Calculated properties

formula; symmetry; system; functional; calculated smallest direct gap [eV]
Y2GaAlAs4; Cm; -; HSE06@PBE; 1.277
ordered Ge₀.₂Si₀.₈; C2/m; uniaxial [010] strain of +3%, laterally clamped; DFT (PBE); 0.974